Simulation summary

r²SCAN gives the (001) facet of CuO8P2Zn2 (space group P-1, triclinic) (18.4 Å film) an electron affinity of 5.97 eV.

HSE06 predicts that a sheet of Pt3SSe2Te3 (space group Cm) (1 layer) (remark: doubtful) has an electron affinity of 4.75 eV.

HISS+SOC predicts that a sheet of InSb3S6 (space group P21/m) (1 layer) has an electron affinity of 4.47 eV.

HSE06+D3 gives a freestanding sheet of SbSe2 (space group C2/m, monoclinic) (2 layers) an electron affinity of 3.91 eV.

r2SCAN+SOC gives the (100) surface of CeS2 (space group P4/nmm) (4.0 Å film) an electron affinity of 5.76 eV.

r2SCAN+D4 gives a freestanding sheet of I6LuSb (space group C2, monoclinic) (1 layer) an electron affinity of 3.46 eV.

HISS gives the (010) surface of Cd2OS (space group Cm) (9.7 Å film) an electron affinity of 4.24 eV.

HSEsol predicts that the (110) surface of BaScAuTe3 (space group P21/m) (11.5 Å film) has an electron affinity of 3.14 eV.

PBEsol predicts that the (11-20) facet of BiCaMg2P (space group P3m1, trigonal) (4.5 Å film) has an electron affinity of 3.20 eV.

r2SCAN+D3(BJ)-ATM gives the (100) surface of BaSrCdAs2 (space group Cmc21) (9.0 Å film) an electron affinity of 2.79 eV.

HISS predicts that a sheet of CrTe2I (space group C2/m) (2 layers) has an electron affinity of 4.55 eV.

PBEsol gives the (001) facet of FrSnTe3 (space group P-1, triclinic) (7.1 Å film) an electron affinity of 3.18 eV.

AM05 gives a freestanding sheet of FGaS (remark: doubtful) an electron affinity of 3.18 eV.

LDA predicts that the (11-20) facet of Cd2S2Se3Zn3 (space group R3m, rhombohedral) (4.0 Å film) has an electron affinity of 3.77 eV.

HSE06 predicts that a neutral v_Bi center in a sheet of BiSeBr (bismuth selenide bromide) (36-atom cell) (remark: doubtful) has an electron affinity of 6.26 eV.

vdW-DF3-opt1 predicts that a sheet of TiPtSe4 has an electron affinity of 4.97 eV.

r2SCAN+rVV10 predicts that the (010) surface of LiSrAs (space group Pnma) (11.2 Å film) has an electron affinity of 1.82 eV.

r²SCAN predicts that the (110) surface of KAg3Te2 (space group C2/m) (8.6 Å film) has an electron affinity of 2.97 eV.

r²SCAN predicts that the (010) facet of Ba2Br2HgO2 (space group C2/m, monoclinic) (8.5 Å film) has an electron affinity of 1.72 eV.

HSE12 gives the (001) surface of alpha-cristobalite BeF2 (space group P41212) (8.3 Å film) an electron affinity of 1.86 eV.

LDA predicts that the (100) surface of K2S3 (space group Cmc21) (7.2 Å film) has an electron affinity of 2.83 eV.

r²SCAN predicts that the (010) surface of CsZnInP2 (space group C2/m) (8.3 Å film) has an electron affinity of 2.88 eV.

PBEsol predicts that the (11-20) facet of BaF6V2 (space group P-31m, trigonal) (5.5 Å film) (remark: not the ground state) has an electron affinity of 2.65 eV.

PBEsol predicts that the (100) facet of CuLi5O4 (space group C2/m, monoclinic) (4.5 Å film) has an electron affinity of 4.49 eV.

r2SCAN+D3(BJ) gives the (100) facet of O3Sr (space group Aea2, orthorhombic) (17.6 Å film) an electron affinity of 1.47 eV.

HSE06+D3 predicts that a freestanding sheet of Br6Ca2Pb (space group C2/m, monoclinic) (1 layer) has an electron affinity of 3.16 eV.

HSE06 gives the (001) surface of NaO2 (space group Pa-3) (10.9 Å film) an electron affinity of 2.91 eV.

r²SCAN gives the (001) surface of MgHf2O5 (space group Cmcm) (10.4 Å film) an electron affinity of 1.46 eV.

PBEsol gives a thin (0001)-oriented layer of Ba2F6Ni (about 9 Å thick (on the ordered crystal's own axes), with Ca for the outermost Ba) an electron affinity of 3.48 eV.

HSE06 predicts that the (010) facet of CaCd2Cs2S4 (space group C2/m, monoclinic) (6.3 Å film) (remark: doubtful: the cell's symmetry or starting geometry may have kept it from a lower structure) has an electron affinity of 2.31 eV.

TASK gives the (010) facet of Cd2HgSSe2 (space group Cmc21, orthorhombic) (11.0 Å film) an electron affinity of 3.95 eV.

HISS gives the (001) surface of RbAgS3 (space group C2/c) (10.5 Å film) an electron affinity of 2.38 eV.